Computed values

DFT (r2SCAN) gives B2 C2 Y1 [I4/mcm, No. 140] (on the lattice of CaB2C2) a mean nearest-neighbour distance of 1.762 angstrom and an average of the 16 shortest interatomic distances from the Y site of 2.757 angstrom.
hybrid DFT (HSE06) gives thorium nitride fluoride [R-3m, No. 166] (+2.25% biaxial strain in the (0001) plane, other dimensions held) a mean nearest-neighbour distance of 2.433 angstrom, a shortest bond length from F to its first coordination sphere of 2.654 angstrom and a first-shell F bond distance (max.) of 2.945 angstrom.
DFT (r2SCAN) predicts that Al1 Fe2 Pd2 [R-3m, No. 166] (on the lattice of Fe2Co2Al) has a mean nearest-neighbour distance of 2.425 angstrom and an average of the 8 shortest interatomic distances from the Pd site of 2.501 angstrom.
DFT (r2SCAN) gives Sr2MgSe3 [P-3m1] (on the lattice of Sr2MgS3) a mean nearest-neighbour distance of 2.849 angstrom and an average of the 6 shortest interatomic distances from the Se site of 2.890 angstrom.
DFT (r2SCAN) predicts that Al1 Cu1 Ir2 [P4mm, No. 99] (on the lattice of Ag2CuAl) has a mean nearest-neighbour distance of 2.637 angstrom and an average of the 13 shortest interatomic distances from the Ir site of 2.865 angstrom.
DFT (r2SCAN) gives Cd3 Hg3 Se2 Te4 [Cm, No. 8] (+2.4% uniaxial strain along [010], other dimensions held) a mean nearest-neighbour distance of 2.764 angstrom, a shortest bond length from Se to its first coordination sphere of 2.680 angstrom and a first-shell Se bond distance (max.) of 2.735 angstrom.
DFT (r2SCAN) gives V6MoW3 [Amm2] (on the lattice of Nb6MoW3) a mean nearest-neighbour distance of 2.766 angstrom and a mean first-shell distance ⟨R⟩ for the V site of 2.959 angstrom.
DFT (r2SCAN) predicts that tetragonal GeS2 [I-42d] (on the lattice of SiS2) has a mean nearest-neighbour distance of 2.212 angstrom and an average of the 4 shortest interatomic distances from the Ge site of 2.212 angstrom.
DFT (r2SCAN) predicts that Ga1 In1 [Cmcm, No. 63] (on the lattice of InAl) has a mean nearest-neighbour distance of 2.941 angstrom and an average of the 12 shortest interatomic distances from the Ga site of 2.998 angstrom.
r2SCAN+D3(BJ) gives 1T-ZrTe2 [P-3m1] (+3% uniaxial strain along [11-20], other dimensions held) a mean nearest-neighbour distance of 2.901 angstrom, a shortest bond length from Te to its first coordination sphere of 2.901 angstrom and a first-shell Te bond distance (max.) of 2.922 angstrom.
DFT (r2SCAN) gives Cs1 F2 [I4/mmm, No. 139] (+3.6% shear strain between [110] and [001]) a mean nearest-neighbour distance of 2.233 angstrom, a shortest bond length from Cs to its first coordination sphere of 2.633 angstrom and a first-shell Cs bond distance (max.) of 2.633 angstrom.
DFT (r2SCAN) predicts that Cu1 Hf1 Sn1 [F-43m, No. 216] (on the lattice of HfIrSn) has a mean nearest-neighbour distance of 2.742 angstrom and an average of the 8 shortest interatomic distances from the Cu site of 2.742 angstrom.
DFT (r2SCAN) predicts that D022 VPt3 [I4/mmm, No. 139] (+1.5% uniaxial strain along [110], other dimensions held) has a mean nearest-neighbour distance of 2.730 angstrom, a shortest bond length from V to its first coordination sphere of 2.730 angstrom and a first-shell V bond distance (max.) of 2.773 angstrom.
DFT (r2SCAN) gives N1 Pt1 Ta3 [Pmmm, No. 47] (on the lattice of V3PtN) a mean nearest-neighbour distance of 2.135 angstrom and an average of the 2 shortest interatomic distances from the Ta site of 1.993 angstrom.
DFT (r2SCAN) predicts that GeSi7 [P3m1] (-1.5% biaxial strain in the (10-10) plane, other dimensions held) has a mean nearest-neighbour distance of 2.335 angstrom, a shortest bond length from Ge to its first coordination sphere of 2.350 angstrom and a first-shell Ge bond distance (max.) of 2.380 angstrom.
DFT (r2SCAN) predicts that AgCu2InS4 [I-42m] (on the lattice of AgCu2GaS4) has a mean nearest-neighbour distance of 2.276 angstrom and an average of the 4 shortest interatomic distances from the In site of 2.437 angstrom.
DFT (r2SCAN) predicts that Pb1 Si3 Sn4 [R3m, No. 160] (on the lattice of Sn4GeSi3) has a mean nearest-neighbour distance of 2.548 angstrom and an average of the 4 shortest interatomic distances from the Pb site of 2.657 angstrom.
DFT (r2SCAN) predicts that Pb1 S1 Te3 Zn3 [R3m, No. 160] (on the lattice of HgZn3STe3) has a mean nearest-neighbour distance of 2.542 angstrom and an average of the 4 shortest interatomic distances from the Pb site of 3.016 angstrom.
DFT (r2SCAN) gives As2 Mg1 [I4122, No. 98] (+1.8% shear strain between [110] and [001]) a mean nearest-neighbour distance of 2.526 angstrom, a shortest bond length from Mg to its first coordination sphere of 2.655 angstrom and a first-shell Mg bond distance (max.) of 2.678 angstrom.
r2SCAN+D3(BJ) gives As1 Ca1 Cd1 Cl1 [R-3m, No. 166] (on the lattice of CaZnAsCl) a mean nearest-neighbour distance of 2.655 angstrom and an average of the 4 shortest interatomic distances from the Cd site of 2.666 angstrom.
DFT (r2SCAN) gives As1 Au1 C2 Ti4 [P-6m2, No. 187] (on the lattice of Ti4AuAsN2) a mean nearest-neighbour distance of 2.263 angstrom and an average of the 6 shortest interatomic distances from the C site of 2.124 angstrom.
DFT (r2SCAN) gives In2 Pt3 W1 [P4/mmm, No. 123] (on the lattice of WNi3In2) a mean nearest-neighbour distance of 2.663 angstrom and an average of the 12 shortest interatomic distances from the Pt site of 2.743 angstrom.
DFT (r2SCAN) gives Co1 V2 [I4/mcm, No. 140] (on the lattice of Ta2Co) a mean nearest-neighbour distance of 2.558 angstrom and an average of the 15 shortest interatomic distances from the V site of 2.970 angstrom.
hybrid DFT (HSE06) gives Mg3Zn3S2Se4 [Cm] (+2% uniaxial strain along [010], other dimensions held) a mean nearest-neighbour distance of 2.445 angstrom, a shortest bond length from Se to its first coordination sphere of 2.464 angstrom and a first-shell Se bond distance (max.) of 2.607 angstrom.
DFT (r2SCAN) gives Co1 Si1 V1 [F-43m, No. 216] (+2.4% biaxial strain in the (001) plane, other dimensions held) a mean nearest-neighbour distance of 2.368 angstrom, a shortest bond length from Co to its first coordination sphere of 2.368 angstrom and a first-shell Co bond distance (max.) of 2.368 angstrom.
DFT (r2SCAN) predicts that Ag1 Ti1 Zr1 [P4/mmm, No. 123] (on the lattice of ZrTiCu) has a mean nearest-neighbour distance of 2.808 angstrom and a mean first-shell distance ⟨R⟩ for the Ag site of 2.879 angstrom.
DFT-PBEsol predicts that Al1 S4 W1 [Cmmm, No. 65] (+3.6% shear strain between [100] and [001]) has a mean nearest-neighbour distance of 2.331 angstrom, a shortest bond length from S to its first coordination sphere of 2.281 angstrom and a first-shell S bond distance (max.) of 2.494 angstrom.
DFT (r2SCAN) predicts that γ-Sr2GeSe4 (-2.25% biaxial strain in the (001) plane, other dimensions held) has a mean nearest-neighbour distance of 2.543 angstrom, a shortest bond length from Se to its first coordination sphere of 2.356 angstrom and a first-shell Se bond distance (max.) of 2.373 angstrom.
DFT (r2SCAN) predicts that h-magnesium oxide [P63/mmc, No. 194] (+1.5% biaxial strain in the (11-20) plane, other dimensions held) has a mean nearest-neighbour distance of 2.023 angstrom, a shortest bond length from O to its first coordination sphere of 2.023 angstrom and a first-shell O bond distance (max.) of 2.119 angstrom.
r2SCAN+rVV10 gives Se6 Ta1 Ti1 Zr1 [P3m1, No. 156] (+1.5% biaxial strain in the (0001) plane, other dimensions held) a mean nearest-neighbour distance of 2.624 angstrom, a shortest bond length from Se to its first coordination sphere of 2.576 angstrom and a first-shell Se bond distance (max.) of 2.670 angstrom.
DFT (r2SCAN) predicts that rock-salt zirconium nitride (-2.4% biaxial strain in the (111) plane, other dimensions held) has a mean nearest-neighbour distance of 2.257 angstrom, a shortest bond length from Zr to its first coordination sphere of 2.257 angstrom and a first-shell Zr bond distance (max.) of 2.257 angstrom.
rVV10 gives Br3 H2 [Fdd2, No. 43] (remark: doubtful: the k-mesh, or the interpolation on it, may be too coarse) a mean nearest-neighbour distance of 1.888 angstrom, a unit cell dimension a of 2.647 angstrom and an average of the 2 shortest interatomic distances from the Br site of 2.647 angstrom.